When AlEt3 adsorbed on TiN(111), with a full layer of O in the places of the next N (molecular adsorption, coverage 1.08 nm⁻²) is calculated with rev-vdW-DF2 (remark: an idealized termination; a bond of the surface opens), the length of the shortest adsorbate-to-surface C-Ti bond is 2.15 Å.